| formula | case | method | remark | result |
|---|---|---|---|---|
| decomposition of chemisorbed or physisorbed CCHCHCHC to surface-bound CCHCHCC and H on Al/Co-terminated CoAl(110) | - | r2SCAN+rVV10//rev-vdW-DF2 | not checked against measurements; the energy of spin polarization is rev-vdW-DF2's; the slab's lower magnetic state isn't used | reaction energy (each species adsorbed separately) 0.25 eV |
| clean Mo(110) | reaction MoCl5 → MoCl4* + Cl* at a full inhibitor layer of benzotriazole (bound by benzotriazole → C6H5N3*; 2.0 per nm²), less one molecule per cell,, 1.54 nm² cell | rev-vdW-DF2//r2SCAN+rVV10 | not checked against measurements; other bonds change too | reaction energy (from the separated reactants to the adsorbed products) -6.74 eV |
| H-covered Si(001)-2×1 with rebonded SB steps | reaction H* + H* → H2(g) (recombinative desorption) at two neighbouring rebonded atoms at a step's foot (Si-H and Ge-H), 4.73 nm² cell | RPBE//r2SCAN+rVV10 | not checked against measurements | reaction energy (to the separated products) 1.72 eV; reaction energy (to the adsorbed products, before desorption) 1.74 eV; desorption energy of the gaseous product -0.01 eV |
| hydroxylated m-ZrO2(-111) with 4.5 bridging OH/nm² | reaction O-H* + Hf(OtBu)4 → O-Hf(OtBu)3* + tBuOH (Hf(OtBu)4 = tetrakis(tert-butoxo)hafnium), 1.33 nm² cell | r2SCAN+rVV10 | not checked against measurements | reaction energy (from the separated reactants to the adsorbed products) -2.15 eV; reaction energy (from the separated reactants to the separated products) -1.58 eV; reaction energy (from the separated reactants to the separated products, with the surface annealed) -1.80 eV; desorption energy of the gaseous product 0.57 eV |
| otherwise H-passivated 4H-SiC(0001) surface with bilayer-high steps | reaction SiH2(g) → SiH2* (addition to dangling bonds; one Si atom bonds to the bare site) at a bare C atom at a step's edge, a neighbouring C bears H, 2.62 nm² cell | RPBE//r2SCAN+rVV10 | not checked against measurements; a structure isn't fully relaxed | reaction energy (from the separated reactants to the product) -2.40 eV |
| AlN(0001) with every outermost Al atom capped, 75% by NH2 and 25% by NH3 | reaction N-H* + HfCp(NMe2)3 → N-Hf(NMe2)3* + CpH (HfCp(NMe2)3 = (cyclopentadienyl)tris(dimethylamido)hafnium), 1.00 nm² cell | rev-vdW-DF2//r2SCAN+rVV10 | not checked against measurements; other bonds change too; the polar slab has an unscreened field | reaction energy (from the separated reactants to the separated products) 0.70 eV |
| clean TiN(100) surface | reaction [C2H3O2]* + TiCl4 → Cl* + [C2H3O2]TiCl3* at a full inhibitor layer of acetic acid (bound by AcOH → C2H3O2* + ½ H2; 5.6 per nm²), 1.78 nm² cell | rev-vdW-DF2//r2SCAN+rVV10 | not checked against measurements | reaction energy (from the separated reactants to the adsorbed products) -0.08 eV |
| hydroxylated (-111) surface of monoclinic HfO2 with terminal and bridging OH coverages of 2.3 and 2.3 nm⁻², respectively | reaction O-H* + SiMe3(NMe2) → O-SiMe3* + HNMe2 (SiMe3(NMe2) = (dimethylamino)trimethylsilane), 1.31 nm² cell | r2SCAN+rVV10 | not checked against measurements; the reference surface relaxed to a lower form | reaction energy (from the separated reactants to the adsorbed products) -1.46 eV; reaction energy (from the separated reactants to the separated products) -1.08 eV; desorption energy of the gaseous product 0.38 eV |
| OSG (SiCOH) with one methyl group per three Si atoms (modeled as Si30C10O55H30) | reaction Si-O + H2O → Si-OH + H-O of one molecule with one Si-O bond, at one 1.6 Å bond picked as typical, with the attacked Si bonded to 4 O, and the leaving O to 2 Si at an angle of 145° to the bond | rev-vdW-DF2 on r2SCAN+rVV10 geometries | the same calculation in r2SCAN+rVV10 missed its lab check on reaction energies; the glass is a bond-switching model | reaction energy (from the free gas and the empty glass, negative if favourable) 0.38 eV |
| amorphous Al2O3 with 7.2 OH per nm² | reaction OH* + tBuCOOH → O2CtBu* + H2O (tBuCOOH = pivalic acid), 1.11 nm² cell | r2SCAN+rVV10 | not checked against measurements; one patch of a glass that a learned potential made; the slab has a lower form | reaction energy (from the separated reactants to the adsorbed products) -1.40 eV; reaction energy (from the separated reactants to the separated products, with the surface annealed) -0.49 eV |
| otherwise clean Si(001)-2×1 | reaction SiHCl2* → SiHCl* + Cl* (decomposition of an adsorbed fragment; the group's Cl moves to a surface Si atom that is three or more bonds from its site, and its Si atom bonds to a surface Si atom that is two bonds from its site) at the two atoms of one dimer (Si-SiHCl2 and Si-H), 2.36 nm² cell | rev-vdW-DF2//r2SCAN+rVV10 | not checked against measurements; a state with two lone dangling bonds may have a lower, spin-polarized form | reaction energy -0.38 eV |
| amorphous SiO2 containing one OH for every six silicon atoms (simulated as Si36O75H6) | reaction Si-O + HF → Si-F + H-O of one molecule with one Si-O bond, at one 1.62 Å bond picked as typical, with the attacked Si bonded to 4 O, and the leaving O to 2 Si at an angle of 131° to the bond | PBE0-D3(BJ) on r2SCAN+rVV10 geometries | the same calculation in r2SCAN+rVV10 missed its lab check on reaction energies; the glass is a bond-switching model; the attacked bond doesn't fully break | reaction energy (from the free gas and the empty glass, negative if favourable) 0.31 eV |
| decomposition of chemisorbed or physisorbed SiH2Cl2 to surface-bound SiHCl2 and H on Si/Ti-terminated Ti5Si3(0001) | - | RPBE//rev-vdW-DF2 | not checked against measurements; its magnetic state may differ from rev-vdW-DF2's; the program warned about an electronic state | reaction energy (each species adsorbed separately) -1.01 eV |
| reaction Ru(CH2CHCH2)2(cod)* → Ru(CH2CHCH2)2* + cod* on Ru(0001) | cod: 1,5-cyclooctadiene | optB88-vdW//rev-vdW-DF2 | this method puts whole depositions too far uphill | reaction energy (each species adsorbed separately) -2.05 eV |
| fluorine-doped silicate glass (SiOF) with 7 at% F (Si36F8O68 supercell) | reaction Si-F + HF → Si-F + HF of one molecule with one Si-F bond, at one 1.58 Å bond picked for a low transition state, with the attacked Si bonded to F at 1.58, O at 1.60, O at 1.61 and O at 1.61 Å, and the leaving F to Si at 1.58 Å, the 2nd of 2 such | r2SCAN on r2SCAN+rVV10 geometries | the same calculation in r2SCAN+rVV10 missed its lab check on reaction energies; the glass is a bond-switching model; an exchange, so it measures only a rearrangement of the glass | reaction energy (from the free gas and the empty glass, with the by-product removed to the gas, negative if favourable) 0.00 eV |
| dissociation of adsorbed CNH into CN* and H* on Si-terminated t-WSi2(112) (tetragonal) | - | rev-vdW-DF2 | not checked against measurements; the surface itself rearranges | reaction energy (each species adsorbed separately) -0.20 eV |
| the reaction SiClOCH(CH2N(CH3)2)(CH3)* → dmap* + SiCl* on Si-terminated NiSi2(111) | dmap: 1-dimethylamino-2-propoxide | optB88-vdW//rev-vdW-DF2 | not checked against measurements | reaction energy (each species adsorbed separately) -0.23 eV |
| HCOOH* + O* → HCOO* + OH* on W(110) | - | r2SCAN+rVV10//rev-vdW-DF2 | not checked against measurements | reaction energy (each species adsorbed separately) 0.17 eV |
| reaction ring-C6* → chain-C6* on Si-terminated C54-TiSi2(111) | chain-C6: a chain of bare carbon atoms, ring-C6: a ring of bare carbon atoms | rev-vdW-DF2 | not checked against measurements; the surface itself rearranges | reaction energy (each species adsorbed separately) -0.86 eV |
| the reaction hfac* → CF3C(O)CC(CF3)O* + H* on Al-terminated θ-CuAl2(001) | hfac: hexafluoroacetylacetonate | rev-vdW-DF2 | not checked against measurements; the surface itself rearranges | reaction energy (each species adsorbed separately) 0.95 eV |
| the reaction AlH(Cp)* → AlH* + (Cp)* on Al/Ni-terminated NiAl(110) | - | r2SCAN+rVV10//rev-vdW-DF2 | this method puts whole depositions too far uphill | reaction energy (each species adsorbed separately) 0.18 eV |
| scission of surface-bound SiClCH3 into surface-bound CH3 and SiCl on Cu(111) | - | rev-vdW-DF2 | not checked against measurements | reaction energy (each species adsorbed separately) 0.83 eV |
| H-covered Ge(001)-2×1, with one Sn atom as the first atom's partner in its dimer | reaction H* + H* → H2(g) (recombinative desorption) at neighbouring atoms of two dimers in one row (Ge-H and Ge-H), 2.56 nm² cell | RPBE//r2SCAN+rVV10 | not checked against measurements | reaction energy (to the separated products) 1.01 eV; reaction energy (to the adsorbed products, before desorption) 1.04 eV; desorption energy of the gaseous product -0.03 eV |
| Si3N4 (amorphous) | reaction Si-N + H2S → Si-SH + H-N of one molecule with one Si-N bond, lowest found in a search over such bonds | r2SCAN on r2SCAN+rVV10 geometries | the same calculation in r2SCAN+rVV10 missed its lab check on reaction energies; a learned potential made the glass; the attacked bond doesn't fully break | reaction energy (from the free gas and the empty glass, negative if favourable) 0.82 eV |